Calculated properties

Si0.5Ge0.5(100)-(2×1), with one Cl on each dimer atom versus amorphous SiO2 with 4.1 OH per nm², initial uptake of B2H6 with no inhibitor, precursor at 10 Pa / transition-state theory on rev-vdW-DF2//r²SCAN+rVV10 (no better than guessing on published processes) (remark: this method missed its lab check on sticking probabilities; first steps on ideal surfaces, not a film's selectivity; one patch of a glass that a learned potential made; the limits are for a further step that takes 1 s or no time; the slab has a lower form; this approach missed its lab check on selectivity; uptake on Cl-terminated SiGe may be too low) / lower limit of log10 of the uptake rate on Cl-terminated SiGe over that on SiO2 (400 °C): -13.3 / lower limit of log10 of the uptake rate on Cl-terminated SiGe over that on SiO2 (500 °C): -13.3 / lower limit of log10 of the uptake rate on Cl-terminated SiGe over that on SiO2 (600 °C): -13.3 / upper limit of log10 of the uptake rate on Cl-terminated SiGe over that on SiO2 (400 °C): -6.1 / upper limit of log10 of the uptake rate on Cl-terminated SiGe over that on SiO2 (500 °C): -5.3 / upper limit of log10 of the uptake rate on Cl-terminated SiGe over that on SiO2 (600 °C): -4.6